Simulation summary

crystal  space group  functional  nearest neighbours (Rh–Ge) [Å]  nearest neighbours (Eu–Ge) [Å]
EuRh2Ge2  #139  r2SCAN  2.45  3.24